According to r2SCAN meta-GGA, zirconium tin oxide (ZrSnO₄) (I-4m2) has a largest squared electromechanical coupling factor for thickness-shear vibration of 0.4 %, a max. e31,f (clamped film) of 0.29 C/m² and a largest energy harvesting figure of merit e_31,f²/ε of 0.9 GPa.
At the r2SCAN meta-GGA level, wurtzite BeTe (P6₃mc) shows a largest squared electromechanical coupling factor for thickness-shear vibration of 1.0 %, a max. e31,f (clamped film) of 0.21 C/m² and a largest energy harvesting figure of merit e_31,f²/ε of 0.6 GPa.
According to r2SCAN+rVV10 and r2SCAN, strontium calcium phosphide (Sr₂CaP₄) (Fdd2) has a largest squared electromechanical coupling factor for thickness-shear vibration of 0.3 %, a max. e31,f (clamped film) of 0.13 C/m² and a largest energy harvesting figure of merit e_31,f²/ε of 0.12 GPa.
According to r2SCAN+rVV10 and r2SCAN, bismuth gallium telluride (BiGaTe) (Cm) has a largest squared electromechanical coupling factor for thickness-shear vibration of 2.7 %, a max. e31,f (clamped film) of 0.16 C/m² and a largest energy harvesting figure of merit e_31,f²/ε of 0.27 GPa.
According to r2SCAN meta-GGA, BaGeO₃ (P-62m) has a largest squared electromechanical coupling factor for thickness-shear vibration of 0.4 %, a max. e31,f (clamped film) of 0.11 C/m² and a largest energy harvesting figure of merit e_31,f²/ε of 0.18 GPa.
At the r2SCAN+rVV10 and HSE06 level, Mg2MnSe3 (Imm2) shows a largest squared electromechanical coupling factor for thickness-shear vibration of 3.1 %, a max. e31,f (clamped film) of 0.23 C/m² and a largest energy harvesting figure of merit e_31,f²/ε of 0.85 GPa.
At the r2SCAN meta-GGA level, ordered BeTe₀.₅Se₀.₅ (P-4m2) shows a largest squared electromechanical coupling factor for thickness-shear vibration of 1.9 %, a max. e31,f (clamped film) of 0.29 C/m² and a largest energy harvesting figure of merit e_31,f²/ε of 1.1 GPa.
At the r2SCAN meta-GGA level, swedenborgite (NaBe₄SbO₇) shows a largest squared electromechanical coupling factor for thickness-shear vibration of 0.3 %, a max. e31,f (clamped film) of 0.23 C/m² and a largest energy harvesting figure of merit e_31,f²/ε of 0.59 GPa.
At the r2SCAN meta-GGA level, Na3BiO3 (I-43m) shows a largest squared electromechanical coupling factor for thickness-shear vibration of 0.0 %, a max. e31,f (clamped film) of 0.02 C/m² and a largest energy harvesting figure of merit e_31,f²/ε of 0.01 GPa.
According to r2SCAN+U and HSE06, magnesium manganese molybdenum oxide (Mg₂MnMoO₆) (P1) has a largest squared electromechanical coupling factor for thickness-shear vibration of 2.4 %, a max. e31,f (clamped film) of 0.71 C/m² and a largest energy harvesting figure of merit e_31,f²/ε of 3.2 GPa.
According to r2SCAN+rVV10 and r2SCAN, Ga₂SiTe (I-42d) has a largest squared electromechanical coupling factor for thickness-shear vibration of 1.7 %, a max. e31,f (clamped film) of 0.33 C/m² and a largest energy harvesting figure of merit e_31,f²/ε of 0.9 GPa.
At the r2SCAN meta-GGA level, LaIn(AsO4)2 (I-4) shows a largest squared electromechanical coupling factor for thickness-shear vibration of 23.7 %, a max. e31,f (clamped film) of 1.85 C/m² and a largest energy harvesting figure of merit e_31,f²/ε of 20.2 GPa.
According to r2SCAN meta-GGA, Ca₂TiO(PO₄)₂ (Cc) has a largest squared electromechanical coupling factor for thickness-shear vibration of 3.5 %, a max. e31,f (clamped film) of 0.75 C/m² and a largest energy harvesting figure of merit e_31,f²/ε of 2.7 GPa.
At the r2SCAN+rVV10 and r2SCAN level, indium sulfide (In₂S₃) (I4₁md) shows a largest squared electromechanical coupling factor for thickness-shear vibration of 3.5 %, a max. e31,f (clamped film) of 0.24 C/m² and a largest energy harvesting figure of merit e_31,f²/ε of 0.98 GPa.
At the r2SCAN meta-GGA level, half-Heusler ZrPdSn shows a largest squared electromechanical coupling factor for thickness-shear vibration of 0.1 %, a max. e31,f (clamped film) of 0.11 C/m² and a largest energy harvesting figure of merit e_31,f²/ε of 0.07 GPa.
At the r2SCAN meta-GGA level, Zr2Ru3Sb2 (R3m) shows a largest squared electromechanical coupling factor for thickness-shear vibration of 0.3 %, a max. e31,f (clamped film) of 0.48 C/m² and a largest energy harvesting figure of merit e_31,f²/ε of 0.57 GPa.